{"formula": "(0001) face of ruthenium with 25% of its hcp hollows filled by oxygen in a 2×2 superstructure", "case": "surface Ru atom (bonded to O and 9 Ru, and to O of the adsorbate; 1.1 Å below the adsorbate-free surface's top heavy atom) beside intact adsorbed (3-aminopropyl)triethoxysilane, adsorbed at an areal density of 0.57/nm²", "xc": "RPBE ΔSCF on r2SCAN+rVV10 geometries", "remark": "its lab check passed, but had no case like this", "core-level Ru 3d5/2 binding energy (from the Fermi level, calibrated to one measured line) [eV]": 280.12, "core-level Ru 3d5/2 binding-energy shift (relative to the substrate's own line) [eV]": 0.12}